Calculated properties

According to HSE06 hybrid DFT, InV2N [P63/mmc] (remark: doubtful: it includes the strain energy of another functional's geometry) has a formation energy per atom of -0.64 eV atom⁻¹.

According to r2SCAN meta-GGA, Pd3Zr [I4/mmm] has a ρ(300 K) of 9.7 μΩ cm.

At the vdW-DF-cx level, BiCa4Au4Sb3 [P-43m] shows a formation energy per atom of -0.77 eV atom⁻¹.

According to r²SCAN+rVV10, Pb3Si5 [Pmm2] has an electronic density of states near the Fermi level (within about 0.4 eV) of 0.229 states/eV per atom.

At the PBE0 level, Mg2STe [P3m1] shows a theoretical Eg^dir of 3.041 eV.

At the r2SCAN meta-GGA level, Na3Fr2Br5 [C2/m] shows an a of 16.24 Å, a lattice parameter b of 4.706 Å, a lattice parameter c of 11.53 Å, a crystal density of 4.189 g/cm³, a ⟨dNN⟩ of 3.068 Å and a cell angle beta (conventional cell) of 124.7 degrees.

According to DFT-LDA, Ti2HfS6 [P-31m] (-1% biaxial strain in the (0001) plane) (remark: doubtful: the gap is so narrow that the bands may be crossed or inverted) has a theoretical bandgap energy of 0.02 eV.

At the HSE06 hybrid DFT level, Ga5As4Sb [R3m] (on the lattice of In5As4Sb) shows a theoretical bandgap energy of 0.00 eV.